Computed values

Q: What does r2SCAN-D4//ωB97X-D3(BJ) give for the gas-phase ion-pair formation e⁻ + IrCp(vtms)(CO) → IrCp(CO)⁻ + SiMe3(vinyl)⁺ + e⁻ (vtms: vinyltrimethylsilane) (remark: not checked against measurements)?
A: The 0 K thermochemical threshold energy is 9.85 eV.

Task: estimate the r²SCAN result for a Ge-for-Ru substitution in RuTi [Pm3̄m] (chemical potentials bounded by the elemental phases or spontaneous vacancy formation, competing compounds not considered) (remark: not checked against measurements).
Answer: dissolution energy of Ge from bulk Ge (Ru-rich) 1.35 eV and dissolution energy of Ge from bulk Ge (Ti-rich) -0.34 eV

Task: estimate the ωB97M-V/SMD//B3LYP-D4 with no outer waters result for the dication [Sc(HSO₄)(H₂O)₆]²⁺ in water (capped octahedral, singlet, ligand bound by 1 sulfuryl O, protonated at sulfuryl O; ligand, in any protonation state: sulfate).
Answer: HOMO level -11.236 eV, orbital energy of the possibly diffuse LUMO 0.276 eV, implicit-solvent free energy of solvation -1138.5 kJ mol⁻¹ and dipole moment relative to the centre of mass 30.38 D

Task: estimate the HSE result for hydrogen interstitial (H_i) in amorphous In-Sn oxide with In:Sn = 5:1 (sample #3 (155 atoms), Fermi level at the CBM, relative to ½H₂) (remark: a learned potential made the glass; not checked against measurements).
Answer: formation energy at the most stable site in charge state +1 -1.75 eV and most-stable-site formation energy (charge -1, only hydridic H counted at -1) 1.03 eV

Q: What does r2SCAN+rVV10 with HSE06 band edges give for a Cu-for-Mo substitution in 2H-molybdenum ditelluride (Δμ_i = 0 for all elements, relative to the elemental phases) (remark: not checked against measurements)?
A: The formation energy with the Fermi level at midgap is 3.36 eV and the thermodynamically stable charge state at E_F = E_VBM + E_g/2 is 0.00 e.

Task: estimate the r2SCAN on HSE06 geometries result for Si on Al's site next to a vacancy of N in wurtzite AlN [P63mc] (charge -3, spin 1/2, about Cs symmetry, nucleus: Al with 3 N at 1.91 to 1.93 Å and 1 Si at 2.33 Å, 2.33 Å from the atom with the most spin, mean of 2 alike) (remark: the isotropic part lacks core polarization).
Answer: ²⁷Al isotropic hyperfine coupling constant 85.0 MHz and axial part b of the aluminum-27 hyperfine interaction (A∥ = A_iso + 2b) 8.78 MHz

Q: What does DD-PBE0 on HSE06 geometries give for Si on Al's site next to Si on Al's site in θ-Al2O3 [C2/m] (charge -1, spin 1/2, on the Al site with 4 O at a mean 1.77 Å and the Al site with 6 O at a mean 1.93 Å, about Cs symmetry, nucleus: Si with 3 O at 1.62 to 1.66 Å and 1 Si at 2.23 Å, part of the defect, 2.23 Å from the atom with the most spin) (remark: this charge is never the stable one)?
A: The Voronoi spin population of the atom is 0.058 electrons.

Q: What does ωB97M-V/C-PCM//B3LYP-D4 give for Si–H oxidation in Si(GeH₃)F₂–H (SiGe model cluster) by HO₂⁻(aq) (3 extra explicit H2O, [etchant] = 1 M, multistep oxidation pathway) (remark: this method missed its lab check; the change with temperature is unreliable; probably too high, as this functional overestimates saddles with a long O-O bond)?
A: The log10 k (Eyring, per bond, k in s⁻¹, 80 °C, 1 M etchant) is 0.1.

Task: estimate the DD-RSH-CAM result for a Co interstitial defect in ordered Hf₀.₅Zr₀.₅O₂ [Cmmm] (remark: a lower state may be missing; this method missed its lab check on levels).
Answer: luminescence band width at 300 K for capture of an electron by the defect with charge +3 0.76 eV

Q: What does transition-state theory with Eckart tunneling on PBE0-D3(BJ)//ωB97X-D3(BJ) give for the protonolysis reaction ReF₆(g) + N₂H₄(g) → Re(NH₂NH)F₅(g) + HF(g) (remark: the same calculation in ωB97M-V missed its lab check on rates; strong spin-orbit coupling is left out)?
A: The log10 rate constant (cm3 molecule-1 s-1, 100 °C, high-P limit) is -16.6, the log10 rate constant (cm3 molecule-1 s-1, 200 °C, high-P limit) is -16.3, the log10 rate constant (cm3 molecule-1 s-1, 300 °C, high-P limit) is -16.1 and the log10 rate constant (cm3 molecule-1 s-1, 400 °C, high-P limit) is -15.9.

Task: estimate the r2SCAN+rVV10 result for the reaction P=O + H2 → P(H)-OH of one molecule with one P=O bond in amorphous Si₂₈B₆P₄O₇₅ (BPSG, 3 B : 2 P : 14 Si) (at one 1.46 Å bond picked for a low transition state, with the attacked P bonded to O at 1.46, O at 1.56, O at 1.57 and O at 1.58 Å, and the double bond's O to 1 P) (remark: not checked against measurements; the glass is a bond-switching model).
Answer: energy of the pre-reaction complex relative to the gas-phase molecule and the bare glass 0.20 eV

Q: What does r²SCAN give for an O atom (bonded to 1 In and 2 Zn at 1.90 to 2.00 Å) in non-crystalline In–Ga–Zn oxide with [In]:[Ga]:[Zn] = 5:1:3 (no defects, quench #6) (remark: such values missed their lab check; a learned potential made the glass)?
A: The electric quadrupole coupling constant C_Q of the O-17 nucleus is 4.10 MHz and the quadrupole asymmetry parameter η is 0.24.

Q: What does GGA-PBEsol give for the B step edge (close-packed, triangular microfacet) on the (111) face of Pt (platinum) [Fm3̄m] (vicinal model: unreconstructed (221), single-height steps, terrace width = 8.0 Å) (remark: the same calculation in r2SCAN+rVV10 missed its lab check)?
A: The step energy per repeat unit along the edge is 354 meV and the E_step per unit length is 127.7 meV/Å.

Q: What does detailed balance with unit sticking on r2SCAN+rVV10//rev-vdW-DF2 give for AlF adsorbed on Al-terminated NiAl(100) (remark: the same calculation in rev-vdW-DF2 missed its lab check on binding energies)?
A: The log10 of the rate constant for desorption in s⁻¹ at 200 °C is -14.1, the log10 of the rate constant for desorption in s⁻¹ at 300 °C is -8.9 and the log10 of the rate constant for desorption in s⁻¹ at 400 °C is -5.3.

Q: What does transition-state theory on r2SCAN+rVV10 give for one In adatom on H-terminated Ru(0001) with H in every fcc hollow (remark: this method missed its lab check on barriers; only a scale, as the barrier is under 3 kT)?
A: The single-path hopping rate in the most favorable direction at 100 °C is 1e+11 s⁻¹, the single-path hopping rate in the most favorable direction at 250 °C is 2e+11 s⁻¹ and the single-path hopping rate in the most favorable direction at 400 °C is 3e+11 s⁻¹.

Q: What does r2SCAN on r2SCAN+rVV10 geometries give for intact adsorbed AlMe2Cl on β-Si3N4(0001) with 6.0 OH and 6.0 NH per nm² (coverage 0.67 per nm²) (remark: the surface is metastable, as it has a lower form; a bond of the surface opens)?
A: The vacuum level with the adsorbate relative to that of the adsorbate-free surface is 0.51 eV.

Q: What does r²SCAN give for N on O's site near the interface of amorphous SiO2 on amorphous InGaZnO4 (1.3 Å into the amorphous InGaZnO4 from interface 1) (remark: one site in one model; one charge is only metastable; includes a wider rearrangement of the stack; a lower state of another sort isn't counted; an unsure charge correction; its depth differs with its charge; the same calculation in HSE06 missed its lab check)?
A: The thermodynamic transition level ε(+6/+5) relative to the valence band maximum of amorphous InGaZnO₄ is -1.81 eV.

Q: What does RPBE on r2SCAN+rVV10 geometries give for a shorted capacitor of wurtzite Al0.67Sc0.33N (0001) on Pt(111) and under Nb-ended NbN(111) (8 cation planes thick, ordered alloy with zigzag chains of the rarer cation, fcc Pt and rock-salt NbN strained to fit the film, abrupt single-domain model) (remark: not checked against measurements; the top electrode is strained by up to 5.0%; a band edge is near the Fermi level in r2SCAN+rVV10, so carriers may spill into the film)?
A: The interface-averaged electron Schottky barrier in the up-polarized state minus that in the down-polarized state is -0.79 eV.

Task: estimate the ωB97M-V/SMD//B3LYP-D4 result for the first transition state in the aqueous cleavage of the Si-N bond of SiF3-NHSiH3 (a cluster model of silicon nitride) by F⁻ (6 further explicit waters, etchant at 1 mol/L, associative path; at this point: Si-F forms).
Answer: Wiberg bond index of the Si–N bond to the leaving group 0.86, IAO charge on the central Si atom 2.07 e and IAO charge on the leaving N -1.22 e

Q: What does GGA-PBEsol give for the band of the symmetric Ru-C stretch of CH bonded to two C and Ru (mixed with the symmetric W-Ru stretch of Ru bonded to five C and four W; one mode per cell) at the reacting site after the step RuCp2 → Ru(C5H5)* + C5H5* on clean (110) surface of tungsten (1.1 nm² supercell) (remark: the product may have lower forms)?
A: The average length of the bonds undergoing the stretching vibration is 2.290 Å.

Q: What does r²SCAN give for Cl diffusion along the coincidence interface of Cu(111) with β-Si₃N₄(0001) (9:1 surface unit cells, twist angle 0°, in-plane strain in Si₃N₄ of -0.3% and -0.3%) (remark: this method missed its lab check; an idealized interface)?
A: The energy change on segregation from the lowest-energy site in bulk Cu (negative if energetically favourable) is -1.77 eV.

Task: estimate the HSE result for the Al–vacancy complex (Al_Si–v_O) in ZrSiO₄ (zirconium silicate) [I4₁/amd] (charge 0, spin 1/2, about Cs symmetry, nucleus: O with 1 Si at 1.63 Å and 2 Zr at 2.07 to 2.28 Å, 5.51 Å from the atom with the most spin).
Answer: isotropic hyperfine interaction with the oxygen-17 nucleus -11.0 MHz, ¹⁷O dipolar hyperfine coupling T (A∥ = a_iso + 2T) -0.86 MHz, ¹⁷O C_Q -2.99 MHz, η 0.74, Voronoi spin population of the atom 0.006 electrons and integrated s spin density inside the atomic PAW sphere 0.001 electrons

Q: What does r2SCAN+rVV10 give for the reaction O-H* + AlEt3 → O-AlEt2* + C2H6 (first ligand exchange) on hydroxylated monoclinic HfO₂(001), with 7.6 bridging OH per nm² (1.06 nm² surface cell) (remark: charges from the smooth valence density)?
A: The Bader charge Q_B (reacting H, TS) is 0.43 e, the Bader charge Q_B (reacting Al, TS) is 2.33 e and the Bader charge Q_B (reacting C, TS) is -0.50 e.

Q: What does DD-PBE0 on HSE06 geometries give for the Li–S complex (Li_Ga–S_N) in GaN (gallium nitride) (net charge +1, S = 1 spin state, roughly Cs-symmetric)?
A: The total net spin on gallium atoms is -0.01 electrons, the total net spin on lithium atoms is 0.06 electrons, the total net spin on nitrogen atoms is 1.87 electrons and the total net spin on sulfur atoms is 0.08 electrons.

Q: What does r2SCAN with half a core hole give for an O atom (neighbours Ga at 1.84 Å (which has 4 O), Ga at 1.89 Å (4 O), Ga at 1.90 Å (4 O)) in non-crystalline In–Ga–Zn oxide with [In]:[Ga]:[Zn] = 1:4:1 (pristine, quenched model 8, 1 eV broadening, energies calibrated against the measured ZnO peak) (remark: such values missed their lab check; a learned potential made the glass)?
A: The leading-edge position of the O K-edge XAS at σ_abs = 0.25 Mb is 533.38 eV, the center of gravity of the O K-edge absorption from 528 to 548 eV is 539.14 eV, the X-ray absorption peak energy E_p (O K edge, 1st of 3 peaks) is 535.9 eV, the O K-edge absorption peak energy (2nd of 3 peaks) is 539.0 eV and the E_peak (O K-edge absorption, peak 3 of 3) is 545.0 eV.

Q: What does HSE06 on r2SCAN geometries give for an H atom (of a hydroxyl; nearest O at 1.027 and 1.48 Å; its O has Ga at 1.87 Å (which has 4 O), Zn at 2.01 Å (4 O), Zn at 2.19 Å (5 O)) at interstitial H (charge -1; as a hydroxyl; nearest metals Ga at 2.4 Å, Zn at 2.5 Å, Zn at 2.5 Å, Ga at 2.6 Å and Ga at 2.7 Å) in amorphous ternary oxide containing gallium and zinc in a mole ratio of 5 to 1 (remark: such values missed their lab check, which had only other elements; a learned potential made the glass; metals trap two of the electrons; includes a lasting rearrangement of the glass)?
A: The C_Q (e²qQ/h) of ²H is 0.135 MHz and the quadrupole asymmetry parameter η is 0.05.

Task: estimate the r²SCAN result for the B–Mg complex (B_C–Mg_C) in diamond (carbon) (charge 0, Cs but nearly C3v symmetry, local vibrational mode: the highest of 2, mainly a stretch of C-B).
Answer: mode KE fraction on one C (1.51 Å from defect B) 0.33, fractional contribution of the defect's boron atom to the kinetic energy of the mode 0.32, greater of the fractional contributions to the mode kinetic energy from the 2 C neighbours 1.52 Å away from the B of the defect 0.08, fraction of the mode's kinetic energy on a C atom 1.52 Å from the defect's B atom (smaller fraction of 2 such atoms) 0.07 and displacement angle θ relative to ⟨111⟩ (defect B) 19 °

Task: estimate the RPBE//rev-vdW-DF2 result for AlI₄* on Al/Cu-terminated θ-CuAl₂(101) (remark: the same calculation in rev-vdW-DF2 missed its lab check).
Answer: formation energy relative to Al(s), HI(g) and H₂(g) -4.11 eV

Q: What does LAK on r2SCAN geometries give for an O atom (of a hydroxyl; neighbours Ga at 2.10 Å (which has 6 O), In at 2.29 Å (6 O), Zn at 2.32 Å (5 O); H at 0.989 Å; 0.99 Å from the defect) at interstitial H (charge +1; as a hydroxyl; nearest metals Ga at 2.5 Å, Zn at 2.6 Å, Zn at 2.8 Å, In at 2.9 Å and In at 2.9 Å) in non-crystalline In–Ga–Zn oxide with [In]:[Ga]:[Zn] = 2:3:1 (remark: such values missed their lab check; a learned potential made the glass)?
A: The electric quadrupole coupling constant C_Q of the O-17 nucleus is -5.31 MHz and the quadrupole asymmetry parameter η is 0.31.

Q: What does CCSD(T)//ωB97X-D3(BJ) give for gaseous AlMe2(NEt2) (name: (diethylamido)dimethylaluminium) (remark: not checked against measurements; the ion is at best metastable)?
A: The AEA is -0.18 eV and the VDE of the anion is 0.48 eV.

Task: estimate the rev-vdW-DF2 result for the transition state for diffusion of N into the Nb(110) surface (1.6 N atoms/nm², between its most stable site on the surface and that up to 2.15 Å deep).
Answer: largest host-lattice atomic displacement u_max 0.43 Å and elastic strain energy stored in the host lattice 0.74 eV

Task: estimate the GGA-PBEsol result for the band of the bend of OH bonded to Si (mixed with the Si-O stretch of OH bonded to Si; motion of the slab's own bonds; 4 modes per cell) at the reacting site before the step O-H* + MoOCl4 → O-MoOCl3* + HCl on α-cristobalite SiO2(101) with 4.9 single silanols per nm² (1.6 nm² cell) (remark: such values missed their lab check in r2SCAN+rVV10).
Answer: intensity-weighted mean harmonic frequency 992 cm-1